crystal; case; theory; remark; energy relative to the free gas (dissociated and chemisorbed) [eV]
one H2 molecule on free-standing monolayer h-BN with a single N vacancy; the relaxed defect's two sides differ, and one is called the upper; RPBE-D3(0) on r²SCAN+rVV10 geometries; "r2SCAN+rVV10 missed its lab check on the few such cases measured; one such state, which may not be the lowest"; -1.29